Simulation summary

With rVV10, we obtain for Cr substituting for Pt (site 1 of 5) in Pt5S2Se8 in P1 (1 in 10) a substitutional energy of -0.2 eV. With GGA-PBEsol, we obtain for a lithium dopant on a tin site (Li$_\text{Sn}$) in tin lead telluride SnPb$_3$Te$_4$ in R3m, rhombohedral (1 of 4 replaced) a substitutional energy of -0.5 eV. With GGA-PBEsol, we obtain for In substituting for Zn (site 1 of 2) in CdZn2Te3 in P63mc (1 in 12) (remark: doubtful) a substitutional energy of 0.9 eV. With rev-vdW-DF2, we obtain for a chlorine dopant on a bromine site (Cl$_\text{Br}$) in indium(I) bromide in Cmcm, orthorhombic (1 of 12 replaced) a substitutional energy of -0.2 eV. Calculations on a palladium dopant on a nickel site (Pd$_\text{Ni}$) in cubic Laves phase HfNi$_2$ (1 of 16 replaced) with SevenNet-l3i5 (machine-learned potential) yield a substitutional energy of -0.1 eV. Calculations on a tantalum dopant on a titanium site (Ta$_\text{Ti}$) in 1T-titanium disulfide in P-3m1, trigonal (1 of 9 replaced) with rev-vdW-DF2 yield a substitutional energy of 0.6 eV. With PET-OMat-S (machine-learned potential), we obtain for substitutional phosphorus (P$_\text{C}$) in carbon in I4$_1$/amd, tetragonal (-1% (001) epitaxial strain, dopant fraction 1/32) a substitutional energy of 3.3 eV. Calculations on an arsenic dopant on a silicon site (As$_\text{Si}$) (site 4 of 6) in ordered Ge$_{0.4}$Si$_{0.6}$ in Cm, monoclinic (1 of 18 replaced) with GGA-PBE yield a substitutional energy of 0.6 eV.